DFT results

Cu4AgCa2As3 (P-4m2), neutral Cu on the As site (Cu(As)) (4-fold site), 30 atoms/cell by optPBE-vdW => average DOS within approximately ±0.4 eV of the Fermi level 0.302 states/eV per atom
Au4MnHf (P4/mmm), W replacing Hf (W(Hf)), sublattice concentration 1/4 by r2SCAN meta-GGA => average DOS within approximately ±0.4 eV of the Fermi level 0.343 states/eV per atom, spin polarization ratio near the Fermi energy 10.19 %, net μ_spin per cell 18.72 μB, largest atomic spin magnetic moment 4.325 μB
Au3AgBi2In2 (Pmmm) by PET-OMat-S (machine-learned potential) (remark: doubtful: the cell and its end members may not have kept one structure) => excess enthalpy over a mechanical mixture of Pmmm Au3Ag3In2 and Pmmm Au3Bi3In2 35.22 meV atom⁻¹
ordered In0.5Ga0.5P0.375As0.625 (P3m1), Si replacing Ga (Si(Ga)) (site 3 of 4), sublattice concentration 1/12 by rev-vdW-DF2 => theoretical energy gap between occupied and unoccupied states 0.000 eV
Pd6Ag5Bi (Cmmm), (010) surface, 18.7 Å film by r2SCAN meta-GGA => average DOS within approximately ±0.2 eV of the Fermi level 0.294 states/eV per atom
ordered Cs0.5Rb0.5PbBr3 (P4/mmm) by r2SCAN meta-GGA => V/N 42 Å³ per atom
Cu2UAs2 (P-3m1) by rVV10 => average DOS within approximately ±0.2 eV of the Fermi level 0.605 states/eV per atom, spin polarization ratio near the Fermi energy 98.37 %, largest atomic spin magnetic moment 1.858 μB
CuF3 (C2/m), ultrathin sheet, number of layers: 1 by rVV10 => largest atomic spin magnetic moment 1.099 μB
TiBaO3 (P21/m), (001)-oriented surface, 6.3-Å-thick slab by vdW-DF => theoretical smallest direct gap 3.906 eV [measured: bulk TiBaO3 (tetragonal, P4mm): smallest direct gap 3.05 eV (single crystal, 298 K, from k^2 extrapolation, optical absorption edge)]
B4AsP3 (P-43m) by r2SCAN meta-GGA => V/N 12 Å³ per atom
WMo2ReSe8 (Pm), sheet, 1 layer by rev-vdW-DF2 => average DOS within approximately ±0.2 eV of the Fermi level 0.436 states/eV per atom
Nb2HfSnS8 (P2/m), neutral Sn on the S site (Sn(S)) (next to 1 Nb and 2 Sn), relative to the pure elements, supercell of 24 atoms by rVV10 => energy of formation 1.1 eV
Ba2LiAgCu2As4 (P-4m2) by r2SCAN meta-GGA => theoretical band gap Eg 0.0 eV
hcp Ni (P63/mmc), (10-11) surface, 3.7 Å film by PBEsol+SOC => WF 5.1 eV [measured: Ni (Fm-3m): work function 5 eV (approximate value, photoelectric)]
ordered Sn0.5Ge0.5S0.25Se0.75 (Cm) by r2SCAN meta-GGA => V/N 25 Å³ per atom
B3N2As (I-4m2), neutral N interstitial (N(i)), relative to the pure elements, supercell of 30 atoms by r2SCAN meta-GGA => energy of formation 1.4 eV